DFT results

formula; space group; method; computed band gap [eV]; experiment
SnSe2; Fd-3m; HSE06@PBE; 0.82; SnSe2 (phase not stated): band gap 1.0 eV (single crystal, indirect, forbidden transitions, optical absorption)